Calculated properties

Q: What does GGA-PBE give for the (11-20) surface of Mg4CdSe5 (R3m) (4.3 Å film)?
A: The valence band maximum below the vacuum level is 6.25 eV.

Task: estimate the TPSS result for the (110) surface of ZrHfO<sub>4</sub> (I4<sub>1</sub>/a, No. 88) (3.6 Å thick film).
Answer: valence band maximum below the vacuum level 6.08 eV